Compound	Symmetry	Case	Theory	Energy per atom referenced to the Cm-ordered phase with 62% unlike pairs [meV atom⁻¹]
ordered Sn₀.₂₅Ge₀.₅Si₀.₂₅	Cm, No. 8	Cm order with 50% unlike pairs	DFT-PBE	9.803